crystal, case, method, remark, Bader charge of the reacting O atom at the transition state [e], Bader charge of the reacting H atom at the transition state [e], Bader charge of the reacting Hf atom at the transition state [e], Bader charge of the reacting Cl atom at the transition state [e]
a-HfO2 (6.7 OH/nm²), "reaction [C4H10O3Si]H* + HfCl4 → [C4H10O3Si]HfCl3* + HCl at a full inhibitor layer of butyltrihydroxysilane (bound by Si(nBu)(OH)3 + OH* → SiC4H11O3* + H2O; 4.2 per nm²), less one molecule per cell,, simulation cell cross-section 1.19 nm²", r2SCAN+rVV10, an unconfirmed saddle; one patch of a glass that a learned potential made; the reference layer relaxed to a lower form, -1.46, 0.48, 2.48, -0.52